Simulation summary

rhombohedral Ca$_{2}$TeSe (space group R$\bar{3}$m)
functional: r2SCAN+rVV10
E$_{form}$: -2.11 eV/atom

hexagonal Ta$_{3}$S$_{4}$ (space group P$\bar{6}$m2), NSP calculation
functional: r2SCAN
E$_{form}$: -0.95 eV/atom